DFT results

Calculations on Pd5MnMg2 (Pbam, orthorhombic) with r2SCAN meta-GGA yield a total magnetic moment per atom of 0.0 μ_B/atom. With r2SCAN meta-GGA, we obtain for Sn3Au4Ag2 (C2/m, monoclinic) an Ag 4d contribution to N(EF) in states per eV per Ag atom of 0.057, an Au 5d contribution to N(EF) in states per eV per Au atom of 0.080, a Sn 5s contribution to N(EF) in states per eV per Sn atom of 0.074 and a Sn 5p contribution to N(EF) in states per eV per Sn atom of 0.52. With r2SCAN meta-GGA, we obtain for CrAu2FeS4 (P-3m1, trigonal) a number of electrons in occupied 3d states per Fe atom of 6.6, a centre of gravity of the occupied Fe 3d states with respect to the top of the valence band of -2.06 eV, a number of electrons in occupied 5d states per Au atom of 9.6, a centre of gravity of the occupied Au 5d states with respect to the top of the valence band of -3.47 eV, a number of electrons in occupied 3d states per Cr atom of 4.7 and a centre of gravity of the occupied Cr 3d states with respect to the top of the valence band of -2.56 eV. With r2SCAN meta-GGA, we obtain for Au2La5Ge2 (Cmce, orthorhombic) an electric field gradient Vzz at Ge of 9.24 ×10²¹ V/m², a (Vxx − Vyy)/Vzz at the Ge site of 0.34, a magnitude of the Ge quadrupole coupling constant of 43.8 MHz and a highest Ge NQR frequency of 7.23 MHz.